A hafnium–fluorine defect pair (Hf_{Zr}–F_{O}) in baddeleyite (ZrO2) (charge 0, spin 1/2, on the O site with 3 Zr at a mean 2.09 Å, about C1 symmetry, nucleus: Zr with 7 O at 2.09 to 2.28 Å, 3.37 Å from the atom with the most spin) was studied in DD-PBE0 on HSE06 geometries (remark: hardly checked against measurements for such a metal; the orbital term is left out, and may be large; the isotropic part lacks core polarization), where its axial ⁹¹Zr hyperfine coupling b (A∥ = a + 2b) equals -4.56 MHz.